First-principles data

With DFT-PBEsol, we obtain for a (110)-oriented surface of B2 ruthenium monosilicide (film 8.3 angstroms in thickness) a vacuum work function of 5.0 eV.
Calculations on a (010)-oriented surface of monoclinic In₃Al₂PAs₄ in Cm (film 4.2 angstroms in thickness) with DFT-PBE yield an E_vac − E_VBM of 5.4 eV.
With rev-vdW-DF2, we obtain for InGaSeTe in R3m a V/N of 31 A^3/atom.
Calculations on a Ti dopant on a Ga site (site 3 of 3) in trigonal Ga₃Al₃P₂As₄ in P3m1 (sublattice concentration 1/9) with DFT-PBEsol yield a largest local magnetic moment (spin contribution) of 0.691 μ_B.
With DFT (r2SCAN), we obtain for a (110)-oriented surface of cubic VCoSi in F4̄3m (film 11.4 angstroms in thickness) an E_vac − E_VBM of 4.5 eV.
With DFT-PBEsol, we obtain for AuInTe2 in R3m an average DOS within approximately ±0.4 eV of the Fermi level of 0.217 states/eV per atom.
Calculations on a (010)-oriented surface of monoclinic HfSnO₄ in P2₁/c (film 7.2 angstroms in thickness) with DFT-PBEsol yield a γ_surf of 1.4 J m⁻².
Calculations on a sheet of TiSe2 with PBE+SOC yield an average DOS within approximately ±0.4 eV of the Fermi level of 0.282 states/eV per atom.
Calculations on a neutral missing Ti atom (next to 1 C and 2 N) in orthorhombic Ti₄CN in Cmmm (24 atoms per supercell) with DFT (LDA) yield an average DOS within approximately ±0.4 eV of the Fermi level of 0.706 states/eV per atom.
With DFT-PBEsol, we obtain for a (001)-oriented surface of monoclinic SiGe in C2/m (13.4-Å-thick slab passivated with hydrogen) an electron affinity χ of 3.8 eV.
With revPBE, we obtain for triclinic Al₃InGa₄Sb₈ in P1 (remark: doubtful: it includes the strain energy of another functional's geometry) a ΔEf of -0.1 eV/atom.
Calculations on an atomically thin sheet of orthorhombic ScHO₂ in Cmc2₁ (2-layer slab) with vdW-DF-cx yield an electron affinity χ of 1.1 eV.
With PET-OMat-S (machine-learned potential), we obtain for rhombohedral VTaC₂ in R3̄m a V/N of 10 A^3/atom.
Calculations on a (110)-oriented surface of half-Heusler VFeSb (film 6.1 angstroms in thickness) with DFT-PBEsol (remark: doubtful) yield a vacuum work function of 4.4 eV.
With DFT-PBEsol, we obtain for the (100) surface of Ti5VN6 in C2/m (6.3 Å film) a γ_surf of 1.3 J m⁻².
Calculations on ScAl3O6 in Cm with DFT (LDA) yield a V/N of 9 A^3/atom.
With r2SCAN+SOC, we obtain for a S dopant on a C site (next to 3 Nb and 3 Ti) in trigonal Ti₃NbAl₂C₂ in P3m1 (sublattice concentration 1/8) (remark: doubtful: it includes the strain energy of another functional's geometry) an energy of substitution of 0.7 eV.
Calculations on a (110)-oriented surface of B3 aluminium phosphide (film 7.7 angstroms in thickness) with DFT-PBE yield an electron affinity χ of 4.4 eV.
With DFT (r2SCAN), we obtain for rhombohedral GeBiSbTe₄ in R3m (remark: doubtful: the gap is so narrow that the bands may be inverted) a hole effective mass (harmonic mean over directions) of 0.316 m₀.
Calculations on a Fe dopant on a Ru site in cubic RuRhAgAl in F4̄3m (sublattice concentration 1/8) with LAK yield an average DOS within approximately ±0.4 eV of the Fermi level of 0.831 states/eV per atom, a spin polarisation in the vicinity of the Fermi level of -28.70 %, a cell spin magnetic moment of 9.676 μ_B and a largest local magnetic moment (spin contribution) of 3.336 μ_B.
With rev-vdW-DF2, we obtain for trigonal Ti₂Se₂STe in P3m1 (remark: doubtful: it includes the strain energy of another functional's geometry) a mixing energy relative to Ti₂Se₃Te and Ti₂S₃Te in the P3m1 structure of 4.850 meV atom⁻¹.
Calculations on a (100)-oriented surface of orthorhombic GaAl₄Sb₅ in Imm2 (film 8.7 angstroms in thickness) with HSE06+D3(BJ) yield a calculated E_gap of 1.3 eV. When Al0.8Ga0.2Sb (alloy, F-43m) is measured, the band gap is 1.49 eV (300 K, cast ingot, p-type 8.6e17 to 2.8e18 cm-3, optical).
With DFT-PBEsol, we obtain for monoclinic Sn₂Si₃Ge₅ in C2 (remark: doubtful) a me* of 0.12 m₀.
With DFT-PBEsol, we obtain for orthorhombic GeSiO₄ in Pmn2₁ (remark: doubtful: it includes the strain energy of another functional's geometry) a ΔEf of -2.2 eV/atom.